Computed values

compound; theory; remark; excess energy of Cl on a substitutional site over the most favorable Cl configuration there [eV]; ΔE(Cl_Rh–V_Rh) vs. the lowest-energy Cl configuration there [eV]
bulk diffusion of Cl in Rh; r2SCAN+rVV10; the same calculation in r2SCAN missed its lab check; 0.00; 0.60